Calculated properties

crystal	space group	functional	result
tetragonal Ti5MoGa2	P-4m2	r2SCAN	resistivity–mean free path product along the worst axis 14.3 ×10⁻¹⁶ Ω m²; spin polarization P of the electric current 22 %
tetragonal LaMg4Rh2	P42/mnm	r2SCAN	resistivity–mean free path product along the worst axis 23.1 ×10⁻¹⁶ Ω m²
Zr2Ni3	Fdd2	r2SCAN	resistivity–mean free path product along the worst axis 29.0 ×10⁻¹⁶ Ω m²
Hf2V3Ge	P63/mmc	r2SCAN	resistivity–mean free path product along the worst axis 50.9 ×10⁻¹⁶ Ω m²; spin polarization P of the electric current -11 %
orthorhombic ZrCu7Al5	Imm2	r2SCAN	resistivity–mean free path product along the worst axis 22.2 ×10⁻¹⁶ Ω m²
monoclinic Rh2CuZn	Cm	r2SCAN	resistivity–mean free path product along the worst axis 12.9 ×10⁻¹⁶ Ω m²
tetragonal SrLaZn2	P4/mmm	r2SCAN	resistivity–mean free path product along the worst axis 21.7 ×10⁻¹⁶ Ω m²
orthorhombic Ti3TaC4	Cmmm	r2SCAN	resistivity–mean free path product along the worst axis 12.7 ×10⁻¹⁶ Ω m²
monoclinic Au3SnSb	P21/m	r2SCAN+rVV10	resistivity–mean free path product along the worst axis 32.7 ×10⁻¹⁶ Ω m²
rhombohedral ScZrPTe	R3m	r2SCAN	resistivity–mean free path product along the worst axis 149 ×10⁻¹⁶ Ω m²
orthorhombic Ca7In3N2	Cmmm	r2SCAN	resistivity–mean free path product along the worst axis 42.5 ×10⁻¹⁶ Ω m²
tetragonal CaScHfIr2	I-4m2	r2SCAN	resistivity–mean free path product along the worst axis 27.3 ×10⁻¹⁶ Ω m²
monoclinic YTi2Pd8	C2/m	r2SCAN	resistivity–mean free path product along the worst axis 32.1 ×10⁻¹⁶ Ω m²
Mg2Ag7Sn2Sb	Cmmm	r2SCAN	resistivity–mean free path product along the worst axis 23.5 ×10⁻¹⁶ Ω m²
NbV6W2	P-1	r2SCAN	resistivity–mean free path product along the worst axis 16.6 ×10⁻¹⁶ Ω m²
orthorhombic Fe3Co	Cmmm	r2SCAN	resistivity–mean free path product along the worst axis 10.9 ×10⁻¹⁶ Ω m²; spin polarization P of the electric current 66 %